Computed values

With HSE, we obtain for a Cs$_2$GeCl$_4$Br$_2$(100) slab (I4/mmm) (11.1-Å-thick slab) a calculated minimum direct band gap of 3.136 eV.